Simulation summary

Within B3LYP-D4/C-PCM with 12 explicit outer waters, aqueous [Ca(C2H3O2)(OH)(H2O)4] (capped octahedral, singlet, ligand bound by 2 carboxyl O; ligand, in any protonation state: acetate) is found to have a mean bond length from Ca to the ligand's carboxyl O of 2.513 Å, a mean bond length from Ca to hydroxide of 2.324 Å, a mean bond length from Ca to water of 2.455 Å, a number of hydrogen bonds donated to the outer waters of 8 and a number of hydrogen bonds accepted from the outer waters of 7.